{"formula": "Zr3In", "sg": "P63/mmc", "xc": "PET-OMAD-S (machine-learned potential)", "C44 [GPa]": 40.43, "Voigt-Reuss-Hill Poisson ratio ν_VRH": 0.316, "polycrystalline longitudinal sound velocity [km/s]": 4.554, "polycrystalline shear wave velocity [km/s]": 2.363, "elastic Debye temperature θ_D [K]": 282.8}
{"formula": "tetragonal Ba4ZnIn", "sg": "P4/mmm", "xc": "PET-MAD-S 1.6 (machine-learned potential)", "C44 [GPa]": 8.68, "Voigt-Reuss-Hill Poisson ratio ν_VRH": 0.235, "polycrystalline longitudinal sound velocity [km/s]": 2.417, "polycrystalline shear wave velocity [km/s]": 1.423, "elastic Debye temperature θ_D [K]": 131.8}
{"formula": "tetragonal Ti3Zn2Ga", "sg": "P4/mmm", "xc": "PET-OMat-S (machine-learned potential)", "C44 [GPa]": 94.31, "Voigt-Reuss-Hill Poisson ratio ν_VRH": 0.316}
{"formula": "rhombohedral SnBiSe3", "sg": "R-3", "xc": "rVV10", "C44 [GPa]": 11.15, "Voigt-Reuss-Hill Poisson ratio ν_VRH": 0.303}
{"formula": "La2Cu2GeGa", "sg": "P-6m2", "xc": "PET-OMat-S (machine-learned potential)", "C44 [GPa]": 19.57, "Voigt-Reuss-Hill Poisson ratio ν_VRH": 0.354, "polycrystalline longitudinal sound velocity [km/s]": 3.712, "polycrystalline shear wave velocity [km/s]": 1.763, "elastic Debye temperature θ_D [K]": 209.3}
{"formula": "cubic MgY2Al", "sg": "Fm-3m", "xc": "LDA", "C44 [GPa]": 63.28, "Voigt-Reuss-Hill Poisson ratio ν_VRH": 0.243, "polycrystalline longitudinal sound velocity [km/s]": 5.259, "polycrystalline shear wave velocity [km/s]": 3.064, "elastic Debye temperature θ_D [K]": 353.8}
{"formula": "ScInN2", "sg": "P-4m2", "xc": "SevenNet-l3i5 (machine-learned potential)", "C44 [GPa]": 59.41, "Voigt-Reuss-Hill Poisson ratio ν_VRH": 0.346, "polycrystalline longitudinal sound velocity [km/s]": 6.009, "polycrystalline shear wave velocity [km/s]": 2.915, "elastic Debye temperature θ_D [K]": 393.5}
{"formula": "rhombohedral ScTl2InCl6", "sg": "R3", "xc": "MACE-MPA-0 (machine-learned potential)", "C44 [GPa]": 6.62, "Voigt-Reuss-Hill Poisson ratio ν_VRH": 0.348, "polycrystalline longitudinal sound velocity [km/s]": 2.363, "polycrystalline shear wave velocity [km/s]": 1.140, "elastic Debye temperature θ_D [K]": 117.8}
{"formula": "rhombohedral Hf2PdN", "sg": "R3m", "xc": "PET-OMAD-S (machine-learned potential)", "C44 [GPa]": 58.67, "Voigt-Reuss-Hill Poisson ratio ν_VRH": 0.330, "polycrystalline longitudinal sound velocity [km/s]": 4.477, "polycrystalline shear wave velocity [km/s]": 2.255, "elastic Debye temperature θ_D [K]": 306.8}
{"formula": "tetragonal BaPdAlSi2", "sg": "I4mm", "xc": "SevenNet-l3i5 (machine-learned potential)", "C44 [GPa]": 32.57, "Voigt-Reuss-Hill Poisson ratio ν_VRH": 0.342, "polycrystalline longitudinal sound velocity [km/s]": 4.754, "polycrystalline shear wave velocity [km/s]": 2.328, "elastic Debye temperature θ_D [K]": 282.9}
{"formula": "Ta3IrGa5", "sg": "P-62m", "xc": "PET-OMat-S (machine-learned potential)", "C44 [GPa]": 63.88, "Voigt-Reuss-Hill Poisson ratio ν_VRH": 0.399, "polycrystalline longitudinal sound velocity [km/s]": 4.036, "polycrystalline shear wave velocity [km/s]": 1.653, "elastic Debye temperature θ_D [K]": 220.0}
{"formula": "rhombohedral Mg5S3SeTe", "sg": "R3m", "xc": "MACE-MPA-0 (machine-learned potential)", "C44 [GPa]": 13.16, "Voigt-Reuss-Hill Poisson ratio ν_VRH": 0.353, "polycrystalline longitudinal sound velocity [km/s]": 5.117, "polycrystalline shear wave velocity [km/s]": 2.437, "elastic Debye temperature θ_D [K]": 275.0}
{"formula": "tetragonal YCu3Ge", "sg": "P4mm", "xc": "PET-MAD-S 1.6 (machine-learned potential)", "C44 [GPa]": 66.66, "Voigt-Reuss-Hill Poisson ratio ν_VRH": 0.299, "polycrystalline longitudinal sound velocity [km/s]": 4.852, "polycrystalline shear wave velocity [km/s]": 2.596, "elastic Debye temperature θ_D [K]": 341.1}
{"formula": "tetragonal Pt4Cu", "sg": "I4/m", "xc": "MACE-MPA-0 (machine-learned potential)", "C44 [GPa]": 83.98, "Voigt-Reuss-Hill Poisson ratio ν_VRH": 0.372, "polycrystalline longitudinal sound velocity [km/s]": 4.079, "polycrystalline shear wave velocity [km/s]": 1.841, "elastic Debye temperature θ_D [K]": 250.9}
{"formula": "rhombohedral In3AlAs3Sb", "sg": "R3m", "xc": "MACE-MPA-0 (machine-learned potential)", "C44 [GPa]": 18.00, "Voigt-Reuss-Hill Poisson ratio ν_VRH": 0.318, "Vickers hardness H_V from an empirical formula [GPa]": 3.129, "polycrystalline longitudinal sound velocity [km/s]": 3.930, "polycrystalline shear wave velocity [km/s]": 2.029, "elastic Debye temperature θ_D [K]": 218.6}
{"formula": "rhombohedral ZnAl2SnO6", "sg": "R3", "xc": "MACE-MPA-0 (machine-learned potential)", "C44 [GPa]": 70.74, "Voigt-Reuss-Hill Poisson ratio ν_VRH": 0.299, "polycrystalline longitudinal sound velocity [km/s]": 7.363, "polycrystalline shear wave velocity [km/s]": 3.942, "elastic Debye temperature θ_D [K]": 605.9}